Calculated properties

D019 MoIr3 (+1.5% biaxial strain in (0001), no Poisson relaxation) was studied in PET-OMat-S (machine-learned potential) (remark: without LO-TO splitting), where its highest-frequency Γ mode without LO–TO splitting equals 196 1/cm.
phi-AgIn2 ((110) biaxial strain, ε = -4.5%) was studied in r2SCAN, where its εzz (z normal to the (110) plane) equals 5.496 %.
LaY3Pd4O10 (space group Pm) (+2.4% biaxial strain in the (001) plane, other dimensions held) was studied in r2SCAN, where its mean nearest-neighbor separation equals 2.115 angstrom, its shortest Pd–neighbor distance in the first coordination shell equals 2.026 angstrom and its d_max from Pd to its first coordination shell equals 2.099 angstrom.
Within PET-OMat-S (machine-learned potential), Cu1 Se2 Y1 (space group Pnma, No. 62) is found to have a ΔHf of -1.22 eV per atom.
Within r2SCAN+D3(BJ)-ATM+SOC, Cu2 Ga1 In1 Te4 (space group I-42m, No. 121) ((001) biaxial strain, ε = +1.5%) is found to have a strain-induced change in total energy of 2.600 meV/atom and a mean in-plane stress (negative in compression) of 0.956 GPa.
LiBaBi (space group P63/mmc) was studied in PET-MAD-S 1.6 (machine-learned potential), where its min. optical phonon freq. at Γ (imag. as negative) equals 54.61 1/cm.
Na2 Sb1 Sc1 Te4 (space group P2/m, No. 10) was studied in PBEsol, where its electron effective mass equals 0.17 mₑ.
Within LDA+SOC, Y2CuPd (space group Fm-3m) (remark: doubtful: it includes the strain energy of another functional's geometry) is found to have a ΔHf of -0.52 eV per atom.